DFT results

amorphous InGaZnO4, Zn atom (with a share of the trapped electrons; neighbours O at 1.85, 1.88 and 1.95 Å; nearest metal In at 2.89 Å; 3.29 Å from the defect) at an O vacancy (charge 0; the missing O was bonded to 2 Ga and 1 Zn; nearest metals In at 2.1 Å, Zn at 2.1 Å, Ga at 2.2 Å, Ga at 2.9 Å and In at 3.2 Å) by r²SCAN ΔSCF (remark: not checked against measurements; a learned potential made the glass) → ΔBE(Zn 2p) relative to the Zn mean in the defect-free film 0.40 eV